DFT results

formula & space group & case & functional & remark & formation energy per atom [eV atom⁻¹] & measured \\
\hline
Cu$_2$PtAg & P2/c, monoclinic & superlattice with 2/2 periodicity & DFT-r2SCAN & - & 0.00 & - \\
ZnMg3SeSTe2 & Pm & (2,2) superlattice & DFT-PBEsol & - & -0.90 & - \\
PtNiCo$_4$ & Pmn2$_1$, orthorhombic & superlattice with 2/2 periodicity & SOGGA & doubtful: it includes the strain energy of another functional's geometry & -0.03 & - \\
Cu$_2$HgSbSe$_4$ & I$\bar{4}$2m, tetragonal & - & DFT-r2SCAN & - & -0.19 & - \\
IrCoW$_2$ & Pmma, orthorhombic & superlattice with 1/1 periodicity & DFT-PBEsol & - & -0.12 & - \\
trigonal barium disilicide & - & - & DFT (LDA) & doubtful: it includes the strain energy of another functional's geometry & -0.43 & BaSi2 (Pnma): formation enthalpy = -36.6 kcal/mol, or -0.529 eV/atom (298 K) \\
C15 V$_2$Ta & - & - & RPA@r²SCAN & doubtful: it includes the strain energy of another functional's geometry & -0.10 & - \\
PbInLu$_6$C$_2$ & P4/mmm, tetragonal & superlattice with 1/1 periodicity & DFT-PBEsol & - & -0.61 & - \\